DFT-LDA predicts that γ-gallium(II) selenide has a lowest zone-center optical phonon frequency (negative if imaginary) of 56.28 cm-1.

MACE-MPA-0+D3(BJ) (machine-learned potential) predicts that AlIn3GeO8 in Cm has a lowest zone-center optical phonon frequency (negative if imaginary) of 48.14 cm-1.

HSE gives BaCuSn2 in R-3m a lowest zone-center optical phonon frequency (negative if imaginary) of 71.65 cm-1.

r2SCAN+D3(BJ)-ATM predicts that K2TeCl4I2 in I4/mmm (at a pressure of 4.5 GPa) has a lowest zone-center optical phonon frequency (negative if imaginary) of -76.34 cm-1, a relative permittivity εr (electronic contribution, averaged over directions) of 4.678, a polarization-averaged long-wavelength refractive index of 2.163 and a ne − no of 0.379.

MACE-MPA-0 (machine-learned potential) gives Ni6Ge2Si in P-6 a lowest zone-center optical phonon frequency (negative if imaginary) of 75.96 cm-1.

GGA-PBEsol gives LiInSeTe in R3m a lowest zone-center optical phonon frequency (negative if imaginary) of 39.36 cm-1.

GGA-PBEsol gives Ti2Co2Cu in Immm (on the lattice of Ti2Co2Al) a lowest zone-center optical phonon frequency (negative if imaginary) of 95.52 cm-1.

SevenNet-l3i5 (machine-learned potential) predicts that WPtAgAl in F-43m has a lowest zone-center optical phonon frequency (negative if imaginary) of 28.81 cm-1.

rev-vdW-DF2 predicts that SnSTe in C2/m (biaxial ε∥ = +0.8%, (100) plane) has a lowest zone-center optical phonon frequency (negative if imaginary) of 52.31 cm-1.

HSE gives germanium ditelluride (GeTe2) in P41212 a lowest zone-center optical phonon frequency (negative if imaginary) of 27.13 cm-1.

GGA-PBEsol predicts that β-TaNO in P21/c (+1.6% biaxial strain in the (010) plane) has a lowest zone-center optical phonon frequency (negative if imaginary) of 125.9 cm-1, a relative permittivity εr (electronic contribution, averaged over directions) of 8.847 and a polarization-averaged long-wavelength refractive index of 2.974.

r2SCAN+rVV10 predicts that OsInOCl4 in C2/m has a lowest zone-center optical phonon frequency (negative if imaginary) of 30.84 cm-1.

SevenNet-0 (machine-learned potential) gives Ca2AuCuP2 in P-6m2 (biaxial ε∥ = +1%, (10-10) plane) a lowest zone-center optical phonon frequency (negative if imaginary) of 30.96 cm-1.

PET-MAD-S 1.6 (machine-learned potential) gives Mg2Pb3S3Se2 in R-3m a lowest zone-center optical phonon frequency (negative if imaginary) of 33.97 cm-1.

r²SCAN predicts that AlB3P4 in R3m has a lowest zone-center optical phonon frequency (negative if imaginary) of 112.3 cm-1.

rVV10 predicts that Mo3S5Te in Cm has a lowest zone-center optical phonon frequency (negative if imaginary) of 131.9 cm-1.